Computed values

formula & symmetry & system & measured & theory & theoretical band gap [eV] \\
\hline
quartz-type GeO2 & - & - & band gap 6.6 eV (hexagonal, quartz type) & HSE & 5.10 \\
rocksalt PbSe & - & - & band gap 0.26 eV (rocksalt, direct) & HSE & 0.85 \\
AlP & - & (110) film, about 8 Å thick, with Sb for the outermost P & - & r²SCAN+D4 & 0.39 \\
hexagonal MoSeTe & P63mc & 2D form, 4L & - & LDA+SOC & 0.00 \\
ScInN2 & P4/mmm & - & - & PW91 & 0.40 \\
trigonal sodium lithium aluminum sulfide NaLiAl2S4(11-20) slab & P3m1 & 9.6-Å-thick slab & - & GGA-PBE & 2.31 \\
monoclinic ClF4Ge4N & Cm & 2D form, 1 layer thick & - & LDA & 2.95 \\
orthorhombic tridymite (SiO2) & C2221 & - & SiO2 (amorphous, fused silica): band gap 9.0 eV (298 K) & HSE06@PBE & 7.26 \\